DFT results

Within DFT-LDA, a (0001) film of bismuth (roughly 8 Å in thickness, outermost Bi sites occupied by Sn) is found to have a DOS near EF (about ±0.2 eV) of 0.753 states/eV per atom. a Zr2HfN3(110) slab [I4/mmm] (t_film = 4.6 Å) was studied in DFT-LDA, where its DOS near EF (about ±0.2 eV) equals 0.406 states/eV per atom. Within rev-vdW-DF2, SnCuAs2 [I-42d] is found to have a DOS near EF (about ±0.2 eV) of 0.542 states/eV per atom. The (010) surface of HfTiGe2 [Amm2] (7.6 Å film) was studied in DFT-LDA, where its DOS near EF (about ±0.2 eV) equals 0.770 states/eV per atom. Within DFT (PBEsol), a CoRh(11-20) slab [P-6m2] (t_film = 3.9 Å) (remark: doubtful) is found to have a DOS near EF (about ±0.2 eV) of 1.445 states/eV per atom. Within DFT (PBE), a magnesium plumbide(110) slab [Fm-3m] (t_film = 19.6 Å) (remark: doubtful) is found to have a DOS near EF (about ±0.2 eV) of 0.077 states/eV per atom. Within DFT (PBEsol), a (111) film of rhodium (roughly 11 Å in thickness, outermost Rh sites occupied by Ni) is found to have a DOS near EF (about ±0.2 eV) of 1.802 states/eV per atom, a spin polarization near the Fermi level of -24.55 % and a largest local magnetic moment (spin contribution) of 0.582 Bohr magnetons. Within RPBE, ZrSi2 [Fddd] is found to have a DOS near EF (about ±0.2 eV) of 0.333 states/eV per atom. ordered Si0.5Ge0.25Sn0.25 [P3m1] was studied in r2SCAN meta-GGA, where its DOS near EF (about ±0.2 eV) equals 0.051 states/eV per atom. Within DFT (PBEsol), a (110) film of Mo2W (film thickness ~9 Å) is found to have a DOS near EF (about ±0.2 eV) of 0.836 states/eV per atom. Experimentally, FePd (CuAu (L1_0) type, ordered, P4/mmm) has an ordered moment of 2.9 μB (for Fe, extrapolated to 0 K, neutron diffraction and magnetization). iron palladium [P63/mmc] was studied in DFT (PBEsol), where its DOS near EF (about ±0.2 eV) equals 0.796 states/eV per atom, its Fermi-surface average of vF equals 3.616 10⁵ m/s, its spin polarization near the Fermi level equals -63.15 % and its largest local magnetic moment (spin contribution) equals 2.823 Bohr magnetons. Within DFT-LDA, a FeB-type hafnium monosilicide(100) slab (t_film = 13.6 Å) (remark: doubtful: the k-mesh, or the interpolation on it, may be too coarse) is found to have a DOS near EF (about ±0.2 eV) of 0.443 states/eV per atom. HfV2Si [Fm-3m] was studied in DFT (PBE) (remark: doubtful), where its DOS near EF (about ±0.2 eV) equals 0.923 states/eV per atom and its Fermi-surface average of vF equals 1.948 10⁵ m/s. A (001) film of NbTa2Si6 (~13 Å slab cut parallel to {0001} of the hexagonal parent structure, with Hf occupying the outermost Ta sites) was studied in WC, where its DOS near EF (about ±0.2 eV) equals 0.579 states/eV per atom. a Pt3Ta(100) slab [Pmmn] (t_film = 9.1 Å) was studied in r2SCAN meta-GGA, where its DOS near EF (about ±0.2 eV) equals 0.529 states/eV per atom. PdPtTe2 [P-3m1] was studied in WC, where its DOS near EF (about ±0.2 eV) equals 0.514 states/eV per atom. Within DFT (PBEsol), an In2PtSr(001) slab [Cmcm] (t_film = 12.0 Å) (remark: doubtful) is found to have a DOS near EF (about ±0.2 eV) of 0.555 states/eV per atom. a gold(111) slab (t_film = 11.7 Å) was studied in DFT (PBE), where its DOS near EF (about ±0.2 eV) equals 0.301 states/eV per atom. C49 TiSi2 [Cmcm] was studied in DFT (PBE), where its DOS near EF (about ±0.2 eV) equals 0.271 states/eV per atom. a Ni2CaSi2(100) slab [I4/mmm] (t_film = 4.0 Å) was studied in DFT (PBE), where its DOS near EF (about ±0.2 eV) equals 0.811 states/eV per atom. an α-Ti3Au(111) slab [Pm-3m] (t_film = 11.6 Å) was studied in DFT (PBE), where its DOS near EF (about ±0.2 eV) equals 1.652 states/eV per atom. Within DFT (PBEsol), a (110) film of PdAsSe (roughly 9 Å in thickness, outermost Se sites occupied by Te) is found to have a DOS near EF (about ±0.2 eV) of 0.472 states/eV per atom. a RuLi2Sb2(010) slab [Cmcm] (t_film = 14.0 Å) was studied in DFT (PBEsol), where its DOS near EF (about ±0.2 eV) equals 0.430 states/eV per atom. Within vdW-DF-C09, 1T-cobalt ditelluride is found to have a DOS near EF (about ±0.2 eV) of 0.565 states/eV per atom and a Fermi-surface average of vF of 5.149 10⁵ m/s.